Calculated properties

bare W(110), MoO2Cl2 adsorbed on a full inhibitor layer of dichlorodimethylsilane (bound by SiMe2Cl2 → SiC2H6* + 2 Cl*; 2.0 per nm²), less one molecule per cell,, 1.48 nm² cell | r2SCAN+rVV10 | shortest oxygen–tungsten distance, from the molecule to the surface 2.06 Å | shortest molybdenum–tungsten distance, from the molecule to the surface 2.44 Å | elevation of the precursor's Mo above the highest non-hydrogen atom of the undisturbed layer -1.5 Å | q_Bader of the adsorbed molecule -2.15 e